hexagonal La2O3, nitrogen–strontium complex (N_O–Sr_La) by HSE06 hybrid DFT (remark: the host may rearrange around N_O–Sr_La(+2)) => (+3/+2) thermodynamic transition level above the valence band edge 1.83 eV, (+3/+2) thermodynamic transition level below the conduction band edge 3.48 eV
HfO2, Sr migration by the vacancy mechanism, polar orthorhombic, on Hf's site, paired with a vacancy of Hf, charge -6 by RPA+ on HSE06's orbitals (remark: this method missed its lab check) => migration energy barrier in the [0 0 1] direction 2.98 eV